First-principles data

formula & case & theory & remark & net Ni GPC at 300 °C [atoms/nm²] & net Si GPC at 300 °C [atoms/nm²] \\
\hline
thermal NiSi2 ALD on Si-terminated NiSi2(111) with Ni(iPr2DAD)2 as the nickel source and SiH3Cl as the subsequent co-reactant & doses: 10 Pa for 2 s then 100 Pa for 10 s, with 5 s purges, iPr-dad: 1,4-diisopropyl-1,4-diazabutadiene & a mean-field microkinetic model on r²SCAN+rVV10//rev-vdW-DF2 (worse than guessing on published processes) & this model missed its lab check; growth from the precursor alone may be false; the model has no sink for the precursor's carbon, so any that stays limits growth; some by-products' volatility is assumed; no growth of NiSi2, with solid SiC favoured; that may be false, as this functional puts deposition too far uphill; not yet steady & 0.012 & 0.023 \\